| crystal | system | theory | longest carbon-nitrogen bond length in the adsorbate [Å] |
|---|---|---|---|
| Al(CH3CH(CH2)CH3)(Me-amd) adsorbed on Al/Co-terminated CoAl(110) | Me-amd: N,N'-dimethylacetamidinate | rev-vdW-DF2 | 1.47 |